Simulation summary

MEAM (force field) gives hcp Ir an elastic Debye temperature of 428.9 K. In the lab, Ir (phase not stated) shows a Debye temperature of 420 K (low temperature limit).
PBE+D3(BJ) predicts that Ga2S2Se (P-3m1, #164) has a volume of 23 Å³ per atom.
DFT (LDA) predicts that HgZn5Se6 (Pm) (-1% biaxial strain in the (001) plane) has a theoretical band gap of 0.6 eV.
PBE+U gives RbGd2CuSe4 (Cmcm) an energy of formation of -1.7 eV per atom.